Calculated properties

C3 Ge2 In1 N1 Si1 [Pm] by HSE06 => theoretical smallest direct gap 3.615 eV, hole mass (harmonic mean over directions) 0.500 m_e
alpha-Li3N by r2SCAN => lattice constant a 3.610 Å, lattice constant c 3.856 Å, density 1.329 g/cm³, mean distance to the nearest neighbour 2.006 Å, shortest distance from Li to its first shell of neighbours 1.928 Å, longest distance from Li to its first shell of neighbours 2.084 Å; vs experiment: a = 3.648, c = 3.875 Å (α), density = 1.28 g/cm³
Ag12 Cu1 In3 [P4/mmm], -2.4% [110] uniaxial strain by PET-OMAD-S (machine-learned potential) => energy relative to the unstrained cell 2.762 meV/atom, uniaxial stress, positive in tension -2.275 GPa
Co3 N1 Rh1 [Pm-3m] by LDA => magnetic moment 1.1 μB per atom
C8H6I4 [P-1], at 6 GPa by TASK => hole mass (harmonic mean over directions) 0.769 m_e
Co2 Ir1 Sc1 [P4/mmm], keeping the ScIrRh2 lattice by PBEsol+SOC => magnetic moment 0.8 μB per atom
Br2 Cl1 Cs2 Hg2 I3 [Pm], -1.6% [001] uniaxial strain by HSE06 (remark: doubtful: it relaxed to a cell whose proportions differ from the given one's by over 8%) => electron effective mass 0.53 electron masses
Ga1 Se1 Te1 [P1] by r2SCAN (remark: doubtful) => mean electronic relative permittivity 11.58, long-wavelength refractive index (mean over directions) 3.403